formula  space group  theory  remark  result
Ni<sub>2</sub>ZrGe  P6<sub>3</sub>/mmc  r2SCAN  -  density of states within about 0.2 eV of the Fermi level 0.704 states/eV per atom
Al<sub>3</sub>BP<sub>3</sub>Sb  P3m1  r2SCAN+SOC  -  volume 20 Å³ per atom
HfZnN<sub>2</sub>  I-42d  PET-MAD-S 1.6 (machine-learned potential)  without LO-TO splitting  highest zone-center phonon 717 cm⁻¹
AlLa<sub>3</sub>O  Pm-3m  r2SCAN  -  density of states within about 0.2 eV of the Fermi level 0.563 states/eV per atom; Drude plasma energy (mean over directions) 3.856 eV; resistivity times mean free path, ρλ (mean over directions) 18.74 10⁻¹⁶ Ω m²
Ta<sub>2</sub>Ba<sub>2</sub>O<sub>7</sub>  Imma  DD-r2SCANH  -  theoretical smallest direct gap 5.465 eV
Al4InNAs4  Imm2  HSE06  -  formation energy -0.6 eV per atom
ordered Cd<sub>0.5</sub>Zn<sub>0.5</sub>Se<sub>0.5</sub>Te<sub>0.5</sub>  P3m1  HSE06  -  volume 29 Å³ per atom
GaSrP  P4/nmm  SevenNet-l3i5 (machine-learned potential)  -  volume 27 Å³ per atom